First-principles data

CaWO4 in I41/a, Fe substituting for W, 25% Fe; r2SCAN; net spin moment of the cell: 2 μB; largest spin moment on one atom: 1.361 μB
CoSeS in P3m1, #156, nanosheet, 1-layer; LDA (VWN); computed band gap: 0.00 eV